{"formula": "TlAgTiMg", "case": "(110)-oriented film, about 10 Å thick, with Pb for the outermost Tl", "xc": "optB88-vdW", "work function [eV]": 4.22}
{"formula": "NiCe2Si3 (11-20) surface", "sg": "P-6m2, no. 187", "case": "4.0 Å film", "xc": "PBEsol", "work function [eV]": 4.01}
{"formula": "VTiO4 (010) surface", "sg": "Cmmm, no. 65", "case": "13.0 Å film", "xc": "PBEsol", "work function [eV]": 5.35}
{"formula": "C40 niobium disilicide (0001) surface", "case": "4.4 Å film", "xc": "r2SCAN", "work function [eV]": 4.32, "experiment": "NbSi2 (P6222): work function = 4.2 eV"}